First-principles data

Task: estimate the r2SCAN+rVV10 result for bixbyite-type Y2O3(111) prehydroxylated with 3.1 OH/nm² in bridge sites, after uptake of 4.1 HF/nm² (1.94 nm² cell) (remark: from a provisional projection).
Answer: mean ICOHP in the starting surface of the oxygen–yttrium back bonds that remain intact, surface O subsequently bonded to 1 added H -4.33 eV and mean ICOHP of the intact O–Y back bonds after modification, for surface O bonded to 1 added H -2.48 eV